DFT results

formula  symmetry  theory  energy of formation [eV/atom]
HfAuAl  F-43m  DFT (PBEsol)  -0.55
ZrAg2In  P4mm  PET-OMAD-S (machine-learned potential)  -0.13